First-principles data

S_C at the Si core of the vacancy-type Frank partial in SiC (space group P63mc) (4H polytype, Burgers vector 1/4[0001], line along ⟨11-20⟩, fault plane (0001), lowest core structure found, one defect per 12.3 Å of line) was studied in DFT-r2SCAN, where its S nearest-neighbour distance at the dislocation core (q = +2) equals 2.23 Å, its net atomic charge of S at the dislocation core from Löwdin population analysis, charge state +2 equals -0.07 e, its core-centre distance of the minimum-energy site, charge +2 equals 2.7 Å and its excess Voronoi volume, in the undecorated dislocation core, of the lowest-energy site for defect charge +2 equals 19.3 %. Within DFT-r2SCAN, substitutional S on the P site at the In-core undissociated 60° dislocation in InP (space group F-43m) (Burgers vector 1/2⟨110⟩, line along ⟨110⟩, glide plane (111), core structure: glide set, with a 5/7 ring and a single period, one defect per 16.7 Å of line) is found to have a S nearest-neighbour distance at the dislocation core (q = +1) of 2.58 Å, a net atomic charge of S at the dislocation core from Löwdin population analysis, charge state +1 of -0.27 e, a core-centre distance of the minimum-energy site, charge +1 of 4.6 Å and an excess Voronoi volume, in the undecorated dislocation core, of the lowest-energy site for defect charge +1 of -4.0 %.